Computed values

A substitutional Ga impurity at the Fe site (Ga_Fe) in rhombohedral barium iron oxide Ba₃FeO₄ [R-3c, rhombohedral] (1-in-4 replacement) was studied in PBEsol, where its largest single-site spin moment (m_max) equals 2.909 μB.